Computed values

With r²SCAN+D3(BJ), we obtain for orthorhombic CuGeO3 (#51) (-0.5% biaxial strain in the (001) plane) (remark: not the ground state) a lowest optical phonon at the zone centre (negative if imaginary) of 56.66 cm⁻¹. Calculations on rhombohedral TaBaP2 (#166) with PET-OMat-S (machine-learned potential) yield an elastic constant C44 of 71.68 GPa, a Poisson's ratio (Hill average) of 0.247, a longitudinal speed of sound in a polycrystal of 4.658 km/s, a transverse speed of sound in a polycrystal of 2.699 km/s and an elastic Debye temperature of 315.4 K. With r2SCAN meta-GGA, we obtain for tetragonal Ag2Au4Ca (#139) a formation energy of -0.38 eV/atom. With HSE06 hybrid DFT, we obtain for Ga3As2Sb (Cmc21) a calculated band gap of 0.85 eV. Calculations on GaCoF6 (R-3) with DFT (PBEsol) yield a lowest optical phonon at the zone centre (negative if imaginary) of 123.1 cm⁻¹. Calculations on orthorhombic GaKRbF5 (#47) with PET-MAD-S 1.6 (machine-learned potential) yield a bulk modulus of 30 GPa. With HSE06 hybrid DFT, we obtain for tetragonal NbTiO4 (#119) (-1% uniaxial strain along [001]) a magnetic moment of 0.15 μB/atom. Calculations on YbHgSn (P63mc) (-1% biaxial strain in the (0001) plane) with r²SCAN+SOC yield a calculated band gap of 0.00 eV.